Calculated properties

Task: estimate the r²SCAN+rVV10 result for Ba2AuO3 (space group Cmcm).
Answer: atomic volume 18.2 Å³/atom